formula  space group  system  theory  remark  substitution energy [eV]
La5Ag  P4/mmm  Cd substituting for Ag, 1 in 4  PET-MAD-S 1.6 (machine-learned potential)  doubtful: it relaxed to a cell whose proportions differ from the given one's by over 8%  -0.23
orthorhombic InAlS2  Ima2, No. 46  Ge dopant on an Al site (GeAl), site fraction 1/8  HSE06  doubtful: it includes the strain energy of another functional's geometry  3.30
Y5Pt2Ag  Fmmm  Al substituting for Pt, 1 in 8  PBEsol  -  2.13
monoclinic Hg3Zn3SeTe5  Pm, No. 6  Ga dopant on a Hg site (GaHg) (site 3 of 3), site fraction 1/6  r²SCAN+D3(BJ)-ATM  doubtful  0.35
BiNbO4  P-1  S substituting for O (site 6 of 8), 1 in 16  HSE06  doubtful  3.31
rhombohedral Zn7S4Se3  R3m, No. 160  P dopant on a Se site (PSe) (site 1 of 3), site fraction 1/9  HSE06  doubtful: it includes the strain energy of another functional's geometry  2.40
orthorhombic HfTi2N  Cmmm, No. 65  Pb dopant on a Ti site (PbTi), site fraction 1/18  SevenNet-0 (machine-learned potential)  -  1.44
Ta4AlSi  I422  W substituting for Ta, 1 in 16  BEEF-vdW  doubtful: it includes the strain energy of another functional's geometry  0.61
Hf3ZrCo2  Pmc21  Ni substituting for Co (next to 5 Hf and 2 Zr), 1 in 8  PBEsol  -  -0.04
tetragonal CaPtGeSi2  I4mm, No. 107  As dopant on a Ge site (AsGe), site fraction 1/9  r²SCAN+SOC  doubtful: it includes the strain energy of another functional's geometry  -0.16
trigonal Ca3Pd9B2Ge  P-3, No. 147  La dopant on a Ca site (LaCa) (12-fold site), site fraction 1/9  SOGGA  doubtful: it includes the strain energy of another functional's geometry  -0.43
CmO2  Fm-3m  Ta substituting for Cm, 1 in 8  r2SCAN  -  -0.90
hexagonal IrB3  P6_3/mmc, No. 194  Al dopant on a B site (AlB) (6-fold site), site fraction 1/54  mBEEF  doubtful: it includes the strain energy of another functional's geometry  2.39
layered perovskite Sr2RuO4  I4/mmm  P substituting for O (next to 1 Ru), 1 in 20  N12  doubtful: it includes the strain energy of another functional's geometry  5.23
tetragonal YSi3  I4/mmm, No. 139  Ti dopant on an Y site (TiY) (17-fold site), site fraction 1/8  r2SCAN  -  1.86
tetragonal ZrPd2Si2  I4/mmm, No. 139  Ge dopant on a Si site (GeSi), site fraction 1/10  r²SCAN+rVV10  -  0.53
tetragonal MnFeSi4  P4/mmm, No. 123  Ge dopant on a Si site (GeSi) (next to 4 Mn and 1 Si), site fraction 1/36  SevenNet-0 (machine-learned potential)  -  0.43
monoclinic Cd2HgTe3  Cc, No. 9  Pb dopant on a Hg site (PbHg), site fraction 1/6  r2SCAN  -  0.07
rock salt indium phosphide  Fm-3m, No. 225  Cl dopant on a P site (ClP), site fraction 1/16  PBEsol  -  -2.06
ZnSiN2  I-42d  In substituting for Zn, 1 in 8  LDA  doubtful: it includes the strain energy of another functional's geometry  2.97
triclinic Pb7S2Te5  P-1, No. 2  Ga dopant on a Pb site (GaPb) (next to 3 S and 3 Te), site fraction 1/14  PBEsol  -  0.89
cubic AuNiBi  F-43m, No. 216  Ag dopant on a Ni site (AgNi), site fraction 1/8  TPSS  doubtful: it includes the strain energy of another functional's geometry  0.36
rhombohedral YInSe3  R3m, No. 160  S dopant on a Se site (SSe) (next to 1 In), site fraction 1/21  LDA  doubtful: it includes the strain energy of another functional's geometry  -0.48
trigonal Ca3ZnAl3Ge2  P31m, No. 157  As dopant on a Ge site (AsGe), site fraction 1/6  r²SCAN+SOC  doubtful: it includes the strain energy of another functional's geometry  -0.78
tetragonal La4Ni3Bi8  P-4m2, No. 115  Pb dopant on a Bi site (PbBi) (site 2 of 4), site fraction 1/16  r2SCAN  -  0.39
tetragonal BaZrO3 (barium zirconate)  I4/mcm, No. 140  C dopant on an O site (CO) (6-fold site), site fraction 1/24  SevenNet-l3i5 (machine-learned potential)  -  8.25
orthorhombic Zr3TiO8  Fmm2, No. 42  Y dopant on a Zr site (YZr) (4-fold site), site fraction 1/6  LAK  doubtful: it includes the strain energy of another functional's geometry  2.40
monoclinic Mg2ZrIr3  P2/m, No. 10  Hf dopant on a Zr site (HfZr), site fraction 1/8  PBEsol  -  -0.24
rhombohedral Sr4HgPb2  R-3m, No. 166  Lu dopant on a Sr site (LuSr) (7-fold site), site fraction 1/16  MS-B86bl  doubtful: it includes the strain energy of another functional's geometry  0.91
anti-ThCr2Si2-type La2BiO2  -  Cd dopant on a Bi site (CdBi), site fraction 1/5  HSE06  -  1.17
cubic Cr3Ge  Pm-3n, No. 223  Sn dopant on a Ge site (SnGe), site fraction 1/8  SCAN+rVV10  doubtful: it includes the strain energy of another functional's geometry  1.88
triclinic TaNb3As2P2  P1, No. 1  Mo dopant on a Nb site (MoNb) (next to 2 As and 4 P), site fraction 1/9  r2SCAN  -  1.02